Simulation summary

The Be_Al-V_Al associate in 2H-aluminium nitride (total magnetization (μB): 2 for q = +2, 1 for q = +1) was studied in r2SCAN meta-GGA (remark: the same atoms are lower as another defect; such values missed their lab check), where its 0 K emission peak width (FWHM) for capture of a CBM electron by the +2 charge state equals 0.48 eV. Ti_i in monoclinic hafnium dioxide (P2_1/c) (total magnetization (μB): 1 for q = -1, 0 for q = -2) was studied in HISS (remark: the host also self-traps holes; such values missed their lab check), where its 0 K emission peak width (FWHM) for capture of a VBM hole by the -2 charge state equals 0.41 eV. The V_Ga-H_i associate in wurtzite gallium(III) nitride (total magnetization (μB): 2 for q = 0, 1 for q = -1) was studied in r2SCAN meta-GGA (remark: the spin is unsure; such values missed their lab check), where its 0 K emission peak width (FWHM) for capture of a CBM electron by the 0 charge state equals 0.30 eV and its 0 K emission peak width (FWHM) for capture of a VBM hole by the -1 charge state equals 0.32 eV. Within r2SCAN meta-GGA, O_C in 4H-carborundum (hexagonal C site, spin moment 0 μB in charge state +2 and 1 μB in charge state +1) (remark: such values missed their lab check) is found to have a 0 K emission peak width (FWHM) for capture of a VBM hole by the +1 charge state of 0.37 eV.